HfGa₇ in Fm-3m, point defect Sn_Ga (next to 12 Ga), 1 out of 28
functional: GGA-PBEsol
D(E) averaged from about 0.4 eV below to about 0.4 eV above E_F: 0.474 states/eV per atom